DFT results

Formula	Case	Method	Remark	EB(Hf 4f7/2) (adsorbate-free surface E_vac = 0, calibrated to one experimental line) [eV]
hydroxylated monoclinic HfO2(-111), with 2.3 terminal OH and 2.3 bridging OH per nm²	surface Hf atom (bonded to 6 O, and to O of the adsorbate; 1.6 Å below the adsorbate-free surface's top heavy atom; one of 2 alike) beside intact adsorbed RuO4, coverage 0.76 per nm²	PBEsol ΔSCF on r2SCAN+rVV10 geometries	its lab check passed, but had no case like this; its calibration, in a metal, may not carry over; less sure for a transition metal in a compound	20.95